compound	case	theory	remark	zero-point energy (ZPE) contribution to the transition state energy, referenced to the isolated molecule and the empty glass [eV]
Si$_{4}$O$_{5}$N$_{2}$ in the amorphous state	reaction Si-N + HCl → Si-Cl + H-N of one molecule with one Si-N bond, one typical 1.73 Å Si–N bond, bonded neighbours: 2 O and 2 N for the target Si, 3 Si for the outgoing N, whose back-bonds lie at 123° and 125° to the bond	r2SCAN+rVV10	a learned potential made the glass; rough, as the saddle's unstable mode wasn't resolved; the attacked bond doesn't fully break; a higher saddle may lie on the way	0.04